Calculated properties

Compound, Symmetry, Theory, Hydrogenic donor binding energy [meV], Donor Bohr radius [Å], Static dielectric constant for point-charge screening
ordered Ba0.5Sr1.5InO3Cl, P2_1, r2SCAN+rVV10, 37.6, 13.1, 14.7
Ga3AsSe3, Cm, r2SCAN+rVV10, 14.8, 43.7, 11.1
CdGa2SiAs4, I-42m, DFT (r2SCAN), 4.2, 121.0, 14.2
LiMgGaP2, Fdd2, DFT (r2SCAN), 36.1, 16.8, 11.8
ordered In0.5Ga1.5GeS, P222_1, DFT (r2SCAN), 3.8, 116.7, 16.2
2H-SiC, -, DFT (r2SCAN), 52.2, 13.7, 10.0
LiInS2, I41/amd, DFT (r2SCAN), 8.13, 26.1, 33.7
Rb4InHf2ZrSbO12, P3m1, DFT (r2SCAN), 56.7, 8.7, 14.2
MgIn2Se2S2, Imma, r2SCAN+rVV10, 9.8, 54.2, 13.5
Ca4Ga7AlO16, P21, DFT (r2SCAN), 61.49, 10.6, 11.2
Mg3ZnIn8S16, P2/m, r2SCAN+rVV10, 13.8, 39.9, 13.1
Ca7Mg2Te4Se5, P-3m1, DFT (r2SCAN), 58.1, 9.6, 12.8
LiHg2InS4, I-4, DFT (r2SCAN), 14.8, 35.7, 13.7
LaBiO2Se, I4_1/amd, DFT (r2SCAN), 6.1, 20.6, 56.9
Cd3S2BrCl, P2_13, r2SCAN+rVV10, 32.2, 18.8, 12.3
BaGa12O19, P6_3mc, DFT (r2SCAN), 26.3, 20.5, 13.3
BaTa2MoO6, P-62m, DFT (r2SCAN), 82.1, 8.4, 10.7
NaSr3Be3(BO3)3F4, R3m, DFT (r2SCAN), 194.94, 5.1, 8.1
NaLiSrZnAs2, P3m1, r2SCAN+rVV10, 2.7, 142.9, 18.5
spinel CdAl2S4, -, r2SCAN+rVV10, 65.1, 10.6, 10.5
Sr2Mg3Se5, C2/m, r2SCAN+rVV10, 4.7, 56.6, 27.4
RbK3AcBi3S8, R32, r2SCAN+rVV10, 7.2, 26.1, 42.4
zinc-blende InP, F-43m, r2SCAN+rVV10, 6.8, 84.1, 12.5
ordered MgIn2Se0.5S3.5, Cm, r2SCAN+rVV10, 14.0, 40.1, 12.8
CdGeP2 chalcopyrite, -, DFT (r2SCAN), 8.3, 65.5, 13.2
GaAlSb2, Pmn21, r2SCAN+rVV10, 16.0, 32.2, 13.5
BeZnGa2As2Te2, P222_1, DFT (r2SCAN), 11.6, 52.7, 11.8
ordered ZnSnSb0.5P1.5, C2, r2SCAN+rVV10, 5.4, 92.5, 14.5
CaGa2SiAs4, I-42m, DFT (r2SCAN), 4.3, 110.6, 15.1
Ba2Zn(BO3)2, C2/m, DFT (r2SCAN), 62.61, 8.8, 13.4
ordered Sn0.25Ge0.25Si0.5, I-42d, DFT (r2SCAN), 20.1, 24.4, 14.3
CsBaBiTeO6, P4/nmm, DFT (r2SCAN), 12.68, 25.0, 22.7